First-principles data

Cs2ClF (P4/mmm); PBEsol (remark: doubtful: the cell and its end members may not have kept one structure); formation energy referenced to the Fm-3m phases of CsF and CsCl 91.71 meV per atom